Simulation summary

When Mg3MnI8 (space group #166) is calculated with r2SCAN+U+rVV10, the hole effective mass mh* in the (001) plane is 1.2 m₀ and the mh* (∥ c) is 1.7 m₀. We ran DFT-r2SCAN on YAc(AsO4)2 (space group #82) and found that its hole effective mass mh* in the (001) plane is 2.9 m₀ and its mh* (∥ c) is 4.7 m₀. When BaAg2ZnF8 (space group #2) is calculated with DFT-r2SCAN, the mh* at 3° from [1−10] is 3.3 m₀, the mh* at 11° from [110] is 11 m₀ and the hole mass 3° off the ab-plane normal is 40 m₀. We ran DFT-r2SCAN on Na2PbMgF6 (space group R3) and found that its hole effective mass mh* in the (001) plane is 18 m₀ and its mh* (∥ c) is 3.2 m₀. We ran DFT-r2SCAN on BaLaZrN3 (space group #11) and found that its hole effective mass perpendicular to the bc plane is 0.43 m₀, its mh* (∥ c) is 1.2 m₀ and its mh* (∥ b) is 5.1 m₀. When BaCaMgCl6 (space group P-31c) is calculated with r2SCAN+rVV10, the hole effective mass mh* in the (001) plane is 15 m₀ and the mh* (∥ c) is 2.6 m₀. When C4H10Cu2I2N2 (space group #15) is calculated with r2SCAN+rVV10, the mh* at 7° from [10−1] is 2.5 m₀, the mh* (∥ b) is 2.9 m₀ and the mh* at 8° from [101] is 5.1 m₀. We ran DFT-r2SCAN on SrZnHf2N4 (space group Cmcm) and found that its effective mass of holes in the a direction is 0.45 m₀, its mh* (∥ c) is 1.0 m₀ and its mh* (∥ b) is 1.5 m₀.